Gd1.5Y0.5BiO2 (I4/mmm, no. 139), chemically disordered alloy by DFT (r2SCAN) → ΔH_f -2.88 eV/atom
tetragonal SrTiO3, interstitial Cu (Cu_i) diffusion, +2 charge state, unpaired electrons: 1 by CCSD(T) embedded in RPA+ (remark: this method missed its lab check) → 3D migration barrier 1.98 eV